Simulation summary

formula & symmetry & method & electronic band gap at the PBE0 level [eV] \\
\hline
ZrSn$_{2}$O$_{6}$ & P$\bar{3}$1m & PBE0 & 5.74 \\
GeAs$_{4}$O$_{12}$ & Pbcn & PBE0 & 5.17 \\
Mg3ZnO4 & Pm-3m & PBE0 & 4.95 \\
Li$_{3}$NbS$_{4}$ & P$\bar{4}$3m & PBE0 & 4.50 \\